Within HSE06 ΔSCF on r2SCAN+rVV10 geometries, a surface Zn atom (bonded to H and 3 O; 0.3 Å above the adsorbate-free surface's top heavy atom) beside reacted GeH4 (split into GeH3 (on O) and H (on Zn)) on ZnO(10-10) (wurtzite, clean surface) (surface coverage 0.75 nm⁻²) (remark: its lab check passed, but had no case like this; its calibration, in a metal, may not carry over; other products may be lower) is found to have a core-level Zn 2p3/2 binding energy (from the vacuum level of the adsorbate-free surface, calibrated to one measured line) of 1026.52 eV.